Relaxed structures from a DFT study of Ir on Al's site in GaAl7N8 (Cm)

They can include metastable forms and reference structures, such as a clean host or a free molecule. Learned potentials proposed many of the starting structures, and made any amorphous part.

A periodic cell (Al55Ga8IrN64, charge -4), relaxed in r2SCAN:
128
Lattice="-10.0192 -6.2314 0.0014 10.0192 -6.2314 -0.0014 -0.0004 -6.2314 10.7936" pbc="T T T"
Ga -4.986 -9.331 0.042
Ga -9.836 -6.235 0.013
Al -4.86 -6.241 0.008
N -1.904 -6.219 0
Ga 0.049 -6.243 0.005
N 3.168 -6.192 0.021
Al 5.098 -6.214 0.029
Ga -5.011 -3.132 0.023
N 3.071 -3.099 0.032
Ir 2.121 -11.276 0.733
Al -2.176 -10.89 0.914
Al -2.445 -7.791 0.914
N 0.664 -7.806 0.923
Al 2.566 -7.795 0.909
N 5.687 -7.76 0.944
Al 7.577 -7.793 0.899
Al -7.553 -7.61 0.947
N -4.308 -4.7 0.945
Al -2.45 -4.665 0.915
N 0.655 -4.674 0.93
N 5.748 -4.691 0.929
Al 2.559 -4.65 0.91
N -0.036 -10.766 0.995
N -4.294 -7.766 0.969
N 0.565 -1.723 0.955
Al -4.929 -10.904 2.685
N -6.862 -7.808 2.735
Al -4.985 -7.778 2.702
N -1.84 -7.801 2.718
Al 0.055 -7.821 2.697
N 3.147 -7.773 2.72
Al 5.046 -7.799 2.702
N 8.141 -7.798 2.722
Al -4.988 -4.678 2.706
N -1.843 -4.673 2.715
Al 0.052 -4.678 2.704
N 3.163 -4.679 2.712
Al 0.019 -1.574 2.703
N -1.933 -10.908 2.829
Al 0.015 -10.917 2.759
N 3.253 -10.881 2.939
Al 2.487 -12.426 3.477
Al -2.484 -12.475 3.627
N 0.574 -12.495 3.64
Al 2.557 -9.363 3.589
Al -7.455 -9.344 3.597
N -4.4 -9.336 3.621
Al -2.506 -9.345 3.617
N 0.657 -9.35 3.592
N 5.661 -9.336 3.614
Al 7.537 -9.348 3.598
N -4.317 -6.243 3.57
Al -2.444 -6.24 3.599
N 0.628 -6.24 3.603
Al 2.539 -6.23 3.595
N 5.642 -6.244 3.584
N 0.659 -3.131 3.578
Ga -5.007 -12.467 5.414
N -1.892 -12.477 5.431
Al 0.021 -12.479 5.414
N 3.042 -12.482 5.386
Ga 4.982 -12.461 5.369
Ga -10.001 -9.354 5.401
N -6.896 -9.359 5.409
Ga 0.014 -9.356 5.396
N 8.08 -9.352 5.404
Al -4.996 -9.346 5.408
N -1.945 -9.341 5.419
N 3.117 -9.315 5.433
Al 5.01 -9.345 5.393
N -1.879 -6.233 5.409
Al 0.031 -6.239 5.403
N 3.061 -6.226 5.403
Al -2.499 -14.023 6.317
N 0.633 -14 6.321
Al 2.53 -14.025 6.305
Al -7.496 -10.903 6.324
N -4.371 -10.872 6.325
Al -2.481 -10.911 6.314
N 0.635 -10.947 6.32
Al 2.538 -10.905 6.288
N 5.626 -10.875 6.316
Al 7.516 -10.912 6.304
N -4.391 -7.815 6.324
Al -2.503 -7.785 6.311
N 0.62 -7.775 6.302
Al 2.515 -7.782 6.335
N 5.631 -7.826 6.338
N 0.625 -4.707 6.315
Al -5.036 -13.989 8.132
N -1.861 -14.015 8.082
Al 0.036 -14.027 8.092
N 3.121 -14.037 8.085
N -6.87 -10.896 8.077
Al -4.987 -10.911 8.117
N -1.84 -10.908 8.093
Al 0.055 -10.914 8.099
N 3.124 -10.897 8.101
Al 5.021 -10.899 8.107
N 8.107 -10.899 8.089
Al -5.006 -7.806 8.117
N -1.898 -7.808 8.085
Al 0.001 -7.818 8.074
N 3.098 -7.76 8.099
Al -0.006 -4.686 8.1
N 0.564 -6.272 8.841
Al -2.502 -15.557 8.987
N 0.593 -15.575 8.958
N -4.306 -12.451 8.966
Al -2.444 -12.463 8.981
N 0.664 -12.473 8.957
Al 2.577 -12.478 9.013
N 5.623 -12.466 8.988
Al 7.543 -12.475 9.005
N -4.341 -9.359 8.953
Al -2.468 -9.359 8.997
N 0.62 -9.363 8.989
Al 2.541 -9.308 9.023
N 5.624 -9.33 8.954
Al 2.505 -15.638 9.057
Al -7.558 -12.352 9.134
N -6.598 -12.727 10.641
N -1.91 -15.484 10.728
N 3.162 -15.403 10.719
Al 0.034 -15.547 10.768
N 8.099 -12.518 10.761
N -1.871 -9.373 10.785
Al 0.029 -9.394 10.79

A periodic cell (Al55Ga8IrN64, charge -4), relaxed in r2SCAN with forces of up to 0.11 eV/Å left:
128
Lattice="-10.0192 -6.2314 0.0014 10.0192 -6.2314 -0.0014 -0.0004 -6.2314 10.7936" pbc="T T T"
Ga 4.978 -9.362 0.018
Ga -4.989 -9.338 0.035
Ga -9.919 -6.24 0.023
Al -4.992 -6.227 0.003
Ga 0.028 -6.221 0.013
N 3.14 -6.208 0.015
Al 5.066 -6.221 0.025
Al 0.037 -3.125 0.012
N 3.067 -3.112 0.023
N -0.057 -10.82 0.847
Al -2.211 -10.894 0.906
Al -2.494 -7.765 0.912
N 0.625 -7.789 0.929
Al 2.532 -7.838 0.911
N 5.657 -7.766 0.939
Al 7.538 -7.799 0.904
Al -7.51 -7.657 0.946
N -4.316 -4.705 0.911
Al -2.457 -4.662 0.9
Al 2.553 -4.665 0.911
N 5.731 -4.695 0.92
N 0.647 -4.644 0.937
N 0.607 -1.645 0.947
N -4.356 -7.74 0.951
Ir 2.1 -11.017 1.304
Al 0.016 -14.021 2.721
Al -4.932 -10.906 2.684
Al 0.126 -10.913 2.701
N -6.864 -7.821 2.728
Al -4.987 -7.775 2.713
N -1.863 -7.792 2.702
Al 0.027 -7.806 2.712
N 3.141 -7.775 2.706
Al 5.034 -7.803 2.704
N 8.142 -7.798 2.704
Al -4.861 -4.681 2.71
N -1.855 -4.67 2.709
Al 0.042 -4.674 2.709
N 3.158 -4.684 2.708
N -1.9 -10.901 2.792
N 3.424 -10.919 2.991
Al 2.423 -12.402 3.407
Al 2.469 -9.431 3.432
Al -2.456 -12.459 3.614
Al -2.484 -9.352 3.608
Al -7.459 -9.348 3.595
N -4.393 -9.341 3.613
N 5.699 -9.319 3.612
Al 7.558 -9.334 3.604
N -4.28 -6.262 3.581
Al -2.427 -6.246 3.609
N 0.618 -6.226 3.608
Al 2.534 -6.243 3.584
N 5.655 -6.241 3.572
N 0.652 -3.131 3.577
N 0.505 -12.531 3.704
N 0.568 -9.301 3.653
N -1.926 -12.467 5.446
Al -0.016 -12.473 5.446
N 3.019 -12.474 5.366
Ga 4.955 -12.451 5.351
N -6.903 -9.354 5.406
Al 4.979 -9.354 5.36
Ga -9.998 -9.345 5.411
Al -4.995 -9.338 5.4
N -1.979 -9.335 5.434
Ga -0.02 -9.333 5.436
N 3.086 -9.336 5.372
N 8.089 -9.349 5.412
N -1.87 -6.226 5.417
Al 0.033 -6.232 5.412
N 3.057 -6.228 5.393
Ga 5.013 -6.237 5.394
Al -2.515 -14.024 6.312
N 0.617 -13.998 6.347
Al 2.512 -14.007 6.282
Al -7.497 -10.903 6.309
N -4.396 -10.87 6.325
Al -2.507 -10.903 6.322
N 0.607 -10.935 6.343
Al 2.51 -10.9 6.259
N 5.619 -10.871 6.305
Al 7.512 -10.908 6.304
N -4.401 -7.802 6.319
Al -2.513 -7.773 6.315
Al 2.51 -7.811 6.278
N 5.617 -7.836 6.318
N 0.618 -7.745 6.346
N 0.626 -4.705 6.336
Al 0.003 -17.136 8.124
Al -5.026 -14.007 8.104
N -1.887 -14.009 8.089
Al 0.015 -14.018 8.107
N 3.112 -14.018 8.063
Al 5.001 -14.026 8.102
N -6.891 -10.897 8.08
Al -4.997 -10.899 8.112
N -1.867 -10.9 8.106
Al 0.033 -10.899 8.115
N 3.105 -10.897 8.086
Al 4.998 -10.899 8.088
N 8.112 -10.902 8.099
N -1.888 -7.785 8.094
Al 0.016 -7.779 8.114
N 3.109 -7.796 8.05
N -4.351 -9.345 8.948
N 5.612 -9.339 8.945
N 0.637 -6.233 8.941
Al -2.518 -15.558 8.989
N 0.597 -15.565 8.976
Al 2.509 -15.586 9.008
Al -7.481 -12.453 9.006
N -4.363 -12.454 8.971
Al -2.486 -12.456 8.992
N 0.645 -12.461 8.966
Al 2.557 -12.471 9.006
N 5.596 -12.458 8.981
Al 7.504 -12.47 9.002
Al -2.473 -9.342 9.003
N 0.615 -9.341 9.004
Al 2.535 -9.324 9.011
N -6.765 -12.667 10.631
N -1.952 -15.468 10.738
N 3.131 -15.426 10.682
Al -0.018 -15.511 10.763
N 8.051 -12.535 10.753
N -1.92 -12.443 10.789
N -1.866 -9.358 10.792

A periodic cell (Al55Ga8IrN64, charge -3, atomic moments summing to 0.8 μB), relaxed in r2SCAN:
128
Lattice="-10.0192 -6.2314 0.0014 10.0192 -6.2314 -0.0014 -0.0004 -6.2314 10.7936" pbc="T T T"
Ga 4.958 -9.379 0.011
Ga -5.012 -9.343 0.015
N 3.104 -6.252 0.029
Al -5.029 -6.235 0.004
Ga 0.017 -6.228 0.006
Al 5.009 -6.247 0.017
N -1.874 -3.116 0
Al 0.032 -3.108 0.009
N 3.054 -3.146 0.014
N 0.337 -10.854 0.815
Al -2.422 -10.898 0.909
N -4.367 -7.759 0.936
Al -2.494 -7.781 0.906
N 0.592 -7.805 0.927
N 5.636 -7.774 0.928
Al 7.518 -7.797 0.902
Al -7.488 -7.737 0.91
N -4.339 -4.717 0.917
Al -2.472 -4.668 0.9
Al 2.528 -4.698 0.912
N 5.661 -4.712 0.92
N 0.628 -4.637 0.93
N 0.625 -1.594 0.925
Al 2.497 -7.911 0.965
Ir 2.429 -10.713 1.43
Al 0.017 -14.008 2.698
Al -4.975 -10.906 2.697
N -1.863 -10.895 2.72
Al 0.157 -10.882 2.653
N -6.876 -7.812 2.716
Al -4.982 -7.784 2.707
N -1.88 -7.791 2.699
Al 0.009 -7.794 2.71
Al 5.031 -7.786 2.708
N 8.143 -7.788 2.693
N 3.155 -7.72 2.744
Al -4.91 -4.683 2.721
N -1.87 -4.666 2.705
Al 0.024 -4.665 2.704
N 3.134 -4.67 2.71
N 3.392 -10.955 3.224
Al 2.489 -9.363 3.498
N 0.56 -12.491 3.64
Al 2.476 -12.472 3.562
Al -2.45 -12.444 3.593
N -4.394 -9.351 3.605
Al -2.477 -9.357 3.595
Al -7.477 -9.345 3.595
N 0.568 -9.298 3.637
N 5.675 -9.317 3.603
Al 7.54 -9.33 3.594
N -4.299 -6.268 3.576
Al -2.444 -6.242 3.604
N 0.6 -6.217 3.605
Al 2.512 -6.216 3.601
N 5.667 -6.224 3.566
N 0.639 -3.112 3.563
N -1.911 -12.461 5.417
Al -0.002 -12.459 5.409
N 3.024 -12.504 5.43
Ga 4.965 -12.46 5.363
N -6.91 -9.355 5.401
Ga -10.016 -9.343 5.397
Al -4.997 -9.344 5.399
N -1.98 -9.342 5.421
Ga -0.021 -9.335 5.427
N 3.079 -9.311 5.417
Al 4.97 -9.349 5.365
N 8.074 -9.347 5.401
N -1.888 -6.227 5.413
Al 0.013 -6.228 5.405
N 3.051 -6.219 5.401
Ga 5.008 -6.235 5.389
Al -2.516 -14.018 6.301
N 0.603 -13.991 6.325
Al 2.498 -14.033 6.308
Al -7.509 -10.903 6.305
N -4.399 -10.874 6.324
Al -2.509 -10.906 6.315
N 0.607 -10.935 6.332
Al 2.511 -10.896 6.277
N 5.608 -10.872 6.305
Al 7.5 -10.906 6.296
N -4.402 -7.813 6.322
Al -2.516 -7.779 6.31
Al 2.498 -7.791 6.298
N 5.617 -7.829 6.315
N 0.603 -7.741 6.337
N 0.614 -4.7 6.322
N -1.904 -14.012 8.09
Al -0.005 -14.013 8.092
N 3.106 -14.029 8.074
N -6.908 -10.908 8.076
Al -5.011 -10.904 8.107
N -1.881 -10.905 8.102
Al 0.02 -10.904 8.107
N 3.098 -10.91 8.101
Al 4.991 -10.905 8.089
N 8.103 -10.908 8.091
Al 10.011 -10.907 8.102
Al -5.022 -7.804 8.102
N -1.9 -7.784 8.099
Al 0.004 -7.781 8.104
N 3.103 -7.799 8.068
Al 4.992 -7.781 8.098
N 5.614 -9.346 8.947
N 0.624 -6.233 8.933
Al -2.513 -15.57 8.987
N 0.575 -15.566 8.959
Al 2.482 -15.589 8.963
Al -7.488 -12.468 9.009
N -4.389 -12.458 8.979
Al -2.508 -12.457 8.991
N 0.63 -12.465 8.958
Al 2.536 -12.486 9.016
N 5.584 -12.466 8.988
Al 7.488 -12.466 8.992
N -4.364 -9.353 8.951
Al -2.484 -9.347 9
N 0.601 -9.341 8.997
Al 2.516 -9.337 9.001
N 3.084 -15.465 10.646
N -6.823 -12.65 10.669
N -1.938 -15.539 10.764
Al -0.015 -15.547 10.762
N -1.936 -12.455 10.786
N 8.041 -12.49 10.77
Ga 0.009 -6.24 10.773

A periodic cell (Al55Ga8IrN64, charge -3, atomic moments summing to 0.8 μB), relaxed in r2SCAN:
128
Lattice="-10.0192 -6.2314 0.0014 10.0192 -6.2314 -0.0014 -0.0004 -6.2314 10.7936" pbc="T T T"
Ga 4.971 -9.361 0.026
Ga -5.011 -9.326 0.023
Ga -9.836 -6.168 0.003
Al -4.917 -6.246 0.004
N 3.131 -6.207 0.014
Al 5.045 -6.229 0.014
N 3.056 -3.167 0.013
Ir -7.594 -5.007 0.464
Al -2.401 -10.9 0.895
Al -7.518 -7.783 0.93
Al -2.464 -7.789 0.914
N 0.616 -7.786 0.922
Al 2.513 -7.762 0.924
N 5.661 -7.754 0.935
Al 7.553 -7.776 0.892
N -4.34 -4.702 0.943
Al -2.476 -4.658 0.911
Al 2.522 -4.684 0.909
N 5.677 -4.698 0.923
N 0.623 -4.643 0.925
N 0.598 -1.636 0.932
N 0.315 -10.759 0.971
N -4.318 -7.771 0.962
Al -4.977 -10.905 2.692
N -1.921 -10.897 2.745
Al 0.002 -10.888 2.726
Al 4.993 -10.909 2.706
Al -10.009 -7.783 2.692
N -6.883 -7.806 2.723
Al -4.993 -7.78 2.703
N -1.867 -7.792 2.714
Al 0.025 -7.798 2.7
N 3.12 -7.771 2.718
Al 5.022 -7.793 2.696
N 8.133 -7.79 2.706
N -1.871 -4.667 2.71
Al 0.021 -4.667 2.7
N 3.129 -4.68 2.706
N 3.204 -10.898 2.927
Al 2.506 -12.438 3.548
Al -2.488 -12.463 3.601
N 0.587 -12.466 3.602
Al 2.541 -9.366 3.592
Al -7.481 -9.345 3.596
N -4.412 -9.345 3.609
Al -2.514 -9.343 3.599
N 0.636 -9.334 3.579
N 5.633 -9.332 3.603
Al 7.513 -9.34 3.589
N -4.347 -6.241 3.57
Al -2.472 -6.232 3.597
N 0.601 -6.225 3.598
Al 2.509 -6.231 3.593
N 5.637 -6.234 3.567
N 0.637 -3.113 3.56
N -1.895 -12.467 5.404
Al 0.018 -12.467 5.39
N 3.035 -12.493 5.412
Ga 4.978 -12.464 5.38
N -6.911 -9.355 5.391
Al -5.008 -9.349 5.402
N -1.957 -9.342 5.4
Ga 0.002 -9.347 5.389
N 3.101 -9.323 5.422
Al 4.996 -9.342 5.389
N 8.062 -9.346 5.394
N -1.904 -6.229 5.404
Al 0.003 -6.231 5.397
N 3.048 -6.229 5.384
Ga 5.002 -6.232 5.4
Ga -0.002 -3.114 5.388
Al -2.509 -14.015 6.305
N 0.613 -13.991 6.31
Al 2.512 -14.041 6.319
Al -7.514 -10.903 6.289
N -4.375 -10.872 6.312
Al -2.49 -10.908 6.303
N 0.62 -10.94 6.312
Al 2.523 -10.904 6.29
N 5.61 -10.871 6.315
Al 7.499 -10.906 6.299
N -4.406 -7.822 6.325
Al -2.517 -7.786 6.307
N 0.599 -7.761 6.301
Al 2.496 -7.786 6.307
N 5.622 -7.82 6.326
N 0.606 -4.7 6.304
N -6.871 -10.903 8.018
N 3.098 -14.06 8.1
Al -5.048 -13.993 8.116
N -1.884 -14.011 8.083
Al 0.016 -14.022 8.087
Al 4.991 -14.042 8.115
Al -4.999 -10.907 8.098
N -1.866 -10.903 8.089
Al 0.032 -10.906 8.094
N 3.107 -10.91 8.098
Al 5.004 -10.901 8.103
N 8.091 -10.898 8.085
Al 9.997 -10.91 8.089
N -1.915 -7.803 8.087
Al -0.014 -7.806 8.077
N 3.086 -7.784 8.059
N 0.556 -6.257 8.863
Al -2.508 -15.56 8.986
N 0.563 -15.574 8.964
Al -2.48 -12.457 8.978
N 0.639 -12.466 8.951
Al 2.546 -12.491 9.003
N 5.603 -12.467 8.989
Al 7.526 -12.469 9.002
N -4.348 -12.449 8.968
N -4.372 -9.359 8.965
Al -2.491 -9.355 8.997
N 0.602 -9.352 8.986
Al 2.52 -9.32 8.999
N 5.615 -9.332 8.954
Al 2.478 -15.69 9.064
Al -7.543 -12.379 9.054
N -6.646 -12.921 10.584
N -1.922 -15.533 10.761
Al -0.003 -15.539 10.771
N 3.095 -15.388 10.757
N -1.936 -12.45 10.789
Ga 0.012 -12.45 10.787
N 8.094 -12.475 10.775
N -1.884 -9.352 10.788
Al 0.016 -9.349 10.786

A periodic cell (Al27Ga4IrN32, charge -3, atomic moments summing to 0.8 μB), relaxed in r2SCAN with forces of up to 0.14 eV/Å left:
64
Lattice="-5.0094 -6.2314 -5.3961 5.0094 -6.2314 5.3961 -5.0098 -6.2314 5.3975" pbc="T T T"
Al -5.019 -7.779 -2.695
N -4.391 -9.341 -1.86
Al -2.509 -9.335 -1.804
Al -2.542 -6.261 -1.764
N -4.441 -6.245 -1.766
N -1.904 -9.262 -0.052
N -6.929 -9.23 -0.149
Al -5.011 -12.369 0.045
Ga -5.024 -9.411 0.044
Ga -0.033 -6.222 -0.024
Al -0.015 -3.093 -0.014
N -1.979 -6.272 0.075
N -1.916 -3.039 0.08
N -4.124 -10.918 0.894
Al -2.219 -10.882 0.908
N 0.139 -10.857 0.896
N -4.418 -7.758 0.934
Al -2.533 -7.815 0.918
N 0.618 -7.804 0.923
Al -2.506 -4.652 0.863
N 0.595 -4.628 0.905
N 0.621 -1.576 0.925
Ir -7.134 -10.909 1.368
Al -5.017 -10.892 2.628
N -6.904 -14.03 2.718
Al -5.016 -13.985 2.702
N -1.898 -13.979 2.688
Al 0.055 -10.887 2.708
Al -5.017 -7.784 2.704
N -1.899 -7.808 2.683
Al -0.01 -7.767 2.7
N -1.905 -4.652 2.657
Al -0.011 -4.655 2.688
N -1.874 -10.882 2.807
N -6.771 -10.897 3.358
Al -2.512 -15.56 3.547
N -4.376 -6.213 3.523
Al -2.482 -6.219 3.549
N -4.416 -15.56 3.566
N -4.36 -12.462 3.562
Al -2.482 -12.442 3.627
N -4.394 -9.309 3.599
Al -2.51 -9.332 3.624
N 0.605 -9.299 3.59
Al 2.496 -9.288 3.638
N 0.594 -6.2 3.578
Al 2.485 -6.207 3.593
N -1.848 -6.339 5.237
N 3.068 -6.27 5.347
Al -5.007 -15.544 5.375
N -1.916 -12.451 5.44
Al -0.02 -12.468 5.417
N -1.973 -9.324 5.438
Ga -0.033 -9.304 5.412
Ga -4.986 -6.232 5.371
Al -2.499 -14.079 6.314
Al -2.52 -10.892 6.308
N 0.6 -10.917 6.307
Al -2.497 -7.687 6.313
N 0.599 -7.722 6.329
Al 2.487 -7.733 6.314
N -1.897 -13.974 8.115
N -1.901 -10.89 8.097
Al -0.002 -10.888 8.092

A periodic cell (Al55Ga8IrN64, charge -3, atomic moments summing to 0.8 μB), relaxed in r2SCAN:
128
Lattice="-10.0192 -6.2314 0.0014 10.0192 -6.2314 -0.0014 -0.0004 -6.2314 10.7936" pbc="T T T"
Ga -4.97 -9.343 0.019
Al -5.019 -6.18 0.03
Ga 0.059 -6.244 0
N 3.141 -6.234 0.018
Al 5.063 -6.228 0.013
Ga -5.022 -3.162 0.024
Al 0.067 -3.103 0
N 3.081 -3.11 0.018
Al -2.269 -10.895 0.906
N 0.123 -10.87 0.881
Al 2.549 -7.867 0.919
Al -2.497 -7.764 0.896
N 0.646 -7.828 0.925
N 5.647 -7.77 0.925
Al 7.529 -7.806 0.893
Al -7.471 -7.697 0.929
N -4.375 -7.735 0.929
N -4.21 -4.699 0.873
Al -2.39 -4.664 0.887
Al 2.557 -4.676 0.906
N 5.722 -4.702 0.918
N 0.655 -4.641 0.924
N 0.648 -1.59 0.929
Ir 2.826 -10.957 1.396
Al -5.049 -4.681 2.628
Al -4.941 -10.907 2.683
Al 0.085 -10.911 2.685
Al -9.998 -7.792 2.696
N -6.875 -7.831 2.738
Al -4.989 -7.773 2.702
N -1.874 -7.788 2.693
Al 0.02 -7.796 2.692
N 3.14 -7.757 2.728
Al 5.034 -7.802 2.696
N 8.145 -7.798 2.691
N -1.836 -4.669 2.703
Al 0.046 -4.673 2.702
N 3.158 -4.683 2.702
N -1.887 -10.9 2.776
N 3.249 -10.912 3.369
N -4.337 -6.236 3.548
Al -2.463 -12.463 3.602
N 0.566 -12.498 3.635
Al 2.467 -12.51 3.618
Al -7.462 -9.366 3.599
Al 7.519 -9.351 3.574
N -4.394 -9.341 3.603
Al -2.491 -9.346 3.598
N 0.606 -9.322 3.592
Al 2.497 -9.308 3.631
N 5.648 -9.339 3.58
Al -2.471 -6.226 3.581
N 0.621 -6.231 3.597
Al 2.531 -6.223 3.59
N 5.658 -6.239 3.563
N 0.656 -3.121 3.562
N -1.899 -12.469 5.417
Al 0.007 -12.47 5.412
N -6.898 -9.364 5.406
Al 4.992 -9.351 5.359
Al -4.989 -9.344 5.396
N -1.955 -9.339 5.412
Ga -0.002 -9.341 5.408
N 8.072 -9.35 5.386
Ga -5.041 -6.227 5.353
N -1.89 -6.226 5.393
Al 0.013 -6.229 5.391
N 3.061 -6.22 5.396
Ga 5.019 -6.235 5.39
Ga 0.002 -3.118 5.387
N 3.041 -12.53 5.466
N 3.1 -9.283 5.471
Al 2.51 -14.056 6.329
Al -2.504 -14.022 6.299
N 0.613 -14.004 6.327
Al -7.503 -10.904 6.3
N -4.38 -10.873 6.317
Al -2.489 -10.907 6.31
N 0.623 -10.937 6.32
Al 2.528 -10.903 6.276
N 5.615 -10.872 6.3
Al 7.505 -10.907 6.287
N -4.389 -7.814 6.314
Al -2.504 -7.778 6.3
Al 2.508 -7.767 6.326
N 5.631 -7.828 6.313
N 0.612 -7.742 6.324
N 0.619 -4.706 6.315
Al -5.007 -14.003 8.102
N -1.888 -14.01 8.083
Al 0.01 -14.022 8.099
N 3.121 -14.042 8.094
N -6.892 -10.902 8.068
Al -4.988 -10.901 8.104
N -1.86 -10.905 8.097
Al 0.041 -10.905 8.102
N 3.114 -10.901 8.1
Al 5.006 -10.901 8.083
N 8.11 -10.904 8.083
Al 10.014 -10.905 8.095
Al -5.004 -7.805 8.099
N -1.886 -7.785 8.085
Al 0.012 -7.783 8.097
N 3.12 -7.779 8.087
N 0.659 -12.468 8.949
N -4.345 -9.348 8.944
N 5.624 -9.342 8.939
N 0.627 -6.227 8.93
Al -2.505 -15.562 8.981
N 0.592 -15.579 8.972
Al 2.503 -15.6 8.986
N -4.377 -12.454 8.986
Al -2.489 -12.456 8.995
Al 2.563 -12.479 9.005
N 5.598 -12.462 8.975
Al 7.499 -12.469 8.98
Al -7.494 -12.448 8.983
Al -2.465 -9.346 8.997
N 0.628 -9.339 8.987
Al 2.541 -9.329 9.004
N -1.934 -15.5 10.747
N 3.106 -15.505 10.679
N -6.85 -12.57 10.658
N 8.042 -12.52 10.748
Al -0.007 -15.562 10.774
N -1.881 -12.462 10.778
N -1.827 -9.336 10.78
Ga 0.017 -6.247 10.777

A periodic cell (Al27Ga4IrN32, charge +3, net moment 1 μB), relaxed in HSE06:
64
Lattice="-5.0094 -6.2314 -5.3961 5.0094 -6.2314 5.3961 -5.0098 -6.2314 5.3975" pbc="T T T"
Al -5.018 -7.789 -2.696
Al -2.474 -9.363 -1.809
N -4.383 -9.345 -1.848
Al -2.553 -6.305 -1.76
N -4.424 -6.236 -1.799
N -1.951 -12.455 0.003
N -1.896 -9.356 0.006
N -6.983 -9.317 0.003
Ga -4.876 -9.313 -0.026
N -1.948 -6.23 -0.005
N -1.896 -3.122 0.001
Ir -7.385 -10.897 0.865
N -4.441 -10.929 0.91
Al -2.497 -10.902 0.91
N 0.707 -10.88 0.926
N -4.391 -7.754 0.92
Al -2.483 -7.788 0.908
N 0.606 -7.82 0.919
Al -2.505 -4.673 0.892
N 0.617 -4.646 0.916
N 0.599 -1.586 0.92
N -6.908 -14.02 2.704
Al -5.004 -14.008 2.694
N -1.899 -14.022 2.703
N -6.889 -10.918 2.7
Al -4.911 -10.903 2.724
N -1.889 -10.901 2.691
Al -5.003 -7.796 2.698
N -1.893 -7.796 2.702
Al 0 -7.793 2.703
N -1.893 -4.672 2.702
Al 0.013 -4.676 2.688
Al -0.004 -10.901 2.765
Al -2.546 -15.575 3.484
Al -2.518 -6.239 3.495
N -4.417 -15.578 3.59
N -4.382 -12.465 3.56
Al -2.483 -12.465 3.596
N -4.411 -9.343 3.597
Al -2.505 -9.344 3.594
N 0.624 -9.344 3.563
Al 2.488 -9.276 3.644
N -4.385 -6.23 3.555
N 0.599 -6.234 3.587
Al 2.506 -6.214 3.586
Ga -5.035 -6.291 5.348
Al -5.022 -15.525 5.357
N -1.899 -12.462 5.393
Al 0.005 -12.453 5.407
Ga -5.011 -12.448 5.39
Al -5.003 -9.361 5.396
Ga -0.002 -9.355 5.406
N -1.948 -9.346 5.388
N -1.899 -6.263 5.409
Al 0.118 -6.257 5.376
Al -2.503 -10.906 6.298
N 0.617 -10.934 6.317
N 0.62 -7.765 6.315
Al 2.519 -7.796 6.303
Al -2.542 -13.917 6.356
Al -2.546 -7.878 6.35
N -1.895 -14.015 8.103
N -1.898 -10.909 8.09
Al -0.008 -10.907 8.083

A periodic cell (Al27Ga4IrN32, charge +2), relaxed in HSE06:
64
Lattice="-5.0094 -6.2314 -5.3961 5.0094 -6.2314 5.3961 -5.0098 -6.2314 5.3975" pbc="T T T"
Al -5.011 -7.793 -2.698
Al -2.473 -9.359 -1.808
N -4.373 -9.346 -1.849
Al -2.547 -6.294 -1.761
N -4.424 -6.235 -1.8
N -1.955 -12.455 0
N -1.897 -9.356 0.005
N -6.945 -9.301 -0.027
Ga -4.936 -9.305 -0.029
Al -5.002 -6.224 0.01
N -1.947 -6.23 0
N -1.896 -3.117 0.005
Ir -7.351 -10.914 0.903
N -4.463 -10.93 0.913
Al -2.511 -10.901 0.903
N 0.673 -10.874 0.914
N -4.383 -7.752 0.922
Al -2.486 -7.792 0.907
N 0.607 -7.816 0.917
Al -2.502 -4.671 0.899
N 0.615 -4.644 0.916
N 0.602 -1.586 0.918
N -6.908 -14.014 2.698
Al -5.004 -14.012 2.694
N -1.895 -14.024 2.703
Al -4.928 -10.903 2.733
N -1.893 -10.901 2.687
Al 0.002 -10.904 2.732
Al -5.005 -7.792 2.696
N -1.893 -7.795 2.7
Al 0.002 -7.79 2.697
N -1.897 -4.67 2.703
Al 0.011 -4.673 2.692
N -6.889 -10.909 2.756
Al -2.546 -15.574 3.518
Al -2.521 -6.239 3.517
N -4.425 -15.577 3.587
N -4.376 -12.467 3.561
Al -2.479 -12.465 3.594
N -4.407 -9.341 3.598
Al -2.502 -9.344 3.591
N 0.619 -9.344 3.56
Al 2.489 -9.285 3.64
N -4.394 -6.23 3.555
N 0.604 -6.233 3.584
Al 2.509 -6.219 3.584
Al -5.006 -15.547 5.375
Ga -5.01 -12.454 5.393
N -1.897 -12.462 5.393
Al -5.002 -9.354 5.398
N -1.948 -9.35 5.388
Ga -0.001 -9.354 5.402
Ga -5.022 -6.26 5.372
N -1.882 -6.285 5.369
Al 0.088 -6.263 5.373
Al -2.534 -13.95 6.331
Al -2.504 -10.909 6.299
N 0.618 -10.933 6.315
Al -2.537 -7.858 6.331
N 0.624 -7.768 6.316
Al 2.519 -7.793 6.305
N -1.898 -14.019 8.096
N -1.897 -10.909 8.089
Al -0.006 -10.906 8.085
